First-principles data

Cs2KInF4 in Cm; EV93; calculated E_gap 3.46 eV
Sc3VC2P2 in P-3m1; DFT-PBEsol (remark: without LO-TO splitting); highest phonon wavenumber at q = 0 (without LO–TO splitting) 577 cm-1
La2NAs in P4/mmm; DFT-PBEsol; density of states within about 0.2 eV of the Fermi energy 0.168 states/eV per atom; mean carrier speed at the Fermi energy 2.667 10⁵ m/s; G_Hill 53.31 GPa; Hill Young's modulus EH 133.0 GPa; C11 155.6 GPa; C12 69.62 GPa
Co2PtPd in P4/mmm, +1% uniaxial strain along [001]; DFT-r2SCAN; magnetic moment 1.20 μ_B/atom
RuRh2In3 in I4/mmm; DFT-r2SCAN; lattice parameter a 4.532 Å; cell parameter along the c axis 19.25 Å; volumetric mass density 10.94 g/cc; mean NN distance 2.768 Å; shortest Rh–X distance (X in the first shell) 2.771 Å; maximum first-shell bond length around rhodium 2.783 Å
Sr3HfTiMnO9 in P3m1; MACE-MPA-0 (machine-learned potential); G_Hill 90.80 GPa; Hill Young's modulus EH 226.4 GPa; C11 276.7 GPa; C12 91.49 GPa; C13 89.10 GPa; C33 250.8 GPa
silver metavanadate (AgVO3) in R-3; r²SCANh; calculated lowest direct band-gap energy E_dir 2.433 eV
Ca2FeO3Br in P4/nmm; r²SCAN+D3(BJ) (remark: not the ground state); lattice parameter a 3.825 Å; cell parameter along the c axis 14.68 Å; volumetric mass density 4.080 g/cc; mean NN distance 2.187 Å; vs measured: a = 3.844, c = 14.178 Å
YAgCuPb in F-43m; DFT-PBEsol; C44 36.50 GPa; Poisson's ratio (Hill) 0.390
AgCo4 in I4/m, +1.5% biaxial strain in the (001) plane; PET-OMat-S (machine-learned potential); cell volume per atom 12.4 Å³ per atom
ScInSe2 in P-3m1; SG4; bulk elastic modulus 46 GPa
ZrPd3Te2Se6 in P1; PET-OMAD-S (machine-learned potential) (remark: without LO-TO splitting); highest phonon wavenumber at q = 0 (without LO–TO splitting) 266 cm-1
Ca3ZrTiRuO9 in Amm2; DFT-r2SCAN; E_f -2.92 eV/atom
Sr6Al2O in Fm-3m; WC; E_f -0.63 eV/atom
InB3N2P2 in Pmm2, +1.5% biaxial strain in the (010) plane; HSEsol; calculated lowest direct band-gap energy E_dir 0.776 eV; median photon energy of the optical transitions 2.667 eV
beta-arsenic telluride in R-3m, +1.5% biaxial strain in the (0001) plane; vdW-DF-C09; strain energy 3.541 meV per atom; mean biaxial stress (tension positive) 1.232 GPa
C14H24Ge2 in C2/m, at 4 GPa; sX-LDA; calculated E_gap 4.79 eV
Ta7Fe in Im-3m; DFT-PBEsol; cell volume per atom 16.7 Å³ per atom
HfOI2 in R3m; rev-vdW-DF2; bulk elastic modulus 47 GPa
IrPdNi4Ge4Si2 in I4mm; SOGGA; calculated E_gap 0.00 eV
Ga5H9 in I4mm; r²SCAN+D3(BJ); hole conductivity effective mass (directional harmonic mean) 0.864 m_e; median photon energy of the optical transitions 5.682 eV
C4F6 in R-3m, +3% biaxial strain in the (0001) plane; SevenNet-l3i5+D3(BJ) (machine-learned potential) (remark: without LO-TO splitting); highest phonon wavenumber at q = 0 (without LO–TO splitting) 2078 cm-1
PbSnSe2 in Amm2, +2% uniaxial strain along [010]; DFT-HSE06; calculated E_gap 0.88 eV
CdZn2Te3 in P3m1; DFT-r2SCAN; cell volume per atom 30.8 Å³ per atom